When an In atom (bonded to 3 C, and to O of the surface) of intact adsorbed InEt3 on clean amorphous InGaZnO₄ surface (coverage 0.86 per nm²) is calculated with r2SCAN+rVV10 (remark: one small patch, and a learned potential made the glass; at best metastable, as a reacted form is lower), the shortest bond length In-C is 2.18 Å, the longest bond length In-C is 2.31 Å, the bond length In-O (to the surface) is 2.25 Å and the height above the adsorbate-free surface's top heavy atom is 1.6 Å.